Computed values

Q: What does r2SCAN shifted to the HSE06 gap give for Y5O4F7 (Aea2)?
A: The refractive index at 589 nm (along a) is 1.72, the refractive index at 589 nm (along b) is 1.75 and the refractive index at 589 nm (along c) is 1.75.